Calculated properties

an antiparallel bilayer of CdI2-type ZnBr2 on ZrS2 in AbC CbA stacking, sites lettered from the bottom, anions in capitals, strained to a common lattice | DFT-LDA (remark: not checked against measurements) | relative energy ΔE (reference: AbC AcB stacking): 54.20 meV per unit cell | distance from the top atomic plane of the lower layer to the bottom atomic plane of the upper layer: 3.540 Å | out-of-plane potential difference (top minus bottom, in vacuum): 165.5 mV